Computed values

[r²SCAN+rVV10] Ba6 Hf1 S6 Te4 [P-3]: volume = 31.7 Å³ per atom
[r²SCAN, without spin-orbit coupling, averaged at 300 K] calcium-ferrite-type CaGa2O4: mean hole mass = 4.51 mₑ
[an index that was given by hand] ditungsten boride (W2B) [I4/mcm], gap: HSE06, wavelength: 365, period: 100, width: 30, height: 150 (remark: with an index that was given by hand): wire-grid extinction ratio at 365 nm = 58.9 dB, wire-grid transmittance at 365 nm = 59 %, film's refractive index n at 365 nm = 3.93, film's extinction coefficient k at 365 nm = 2.54
[r²SCAN, from the optical spectrum] Ga3 Mg7 [P6_3mc]: plasma energy of the free electrons = 3.87 eV